[DFT-r2SCAN] Cl at the (11-24)[1-100] symmetric tilt grain boundary in hcp Ru, substituting for Ru 0.8 Å from the boundary plane, one solute atom per 0.65 nm² (remark: this method missed its lab check): dopant or impurity segregation energy, bulk Ru substitutional site as zero (negative if trapped) = -1.30 eV